Simulation summary

Compound & Symmetry & Method & Result \\
\hline
Sc6AgAuIn4 & I4/mmm & PET-MAD-S 1.6 (machine-learned potential) & C$_{44}$ 48.83 GPa; ν$_{VRH}$ 0.310; polycrystalline longitudinal sound velocity 4.077 km/s; polycrystalline shear wave velocity 2.140 km/s; Debye temperature from elastic constants 256.4 K \\
BeHg$_4$SSe$_4$ & R3m, no. 160 & hybrid DFT (HSE06) & effective mass of electrons 0.04 m₀ \\